First-principles data

crystal & symmetry & theory & calculated electronic band gap [eV] \\
\hline
La6Co5TeO18 & P21/c & r²SCAN+U & 2.3 \\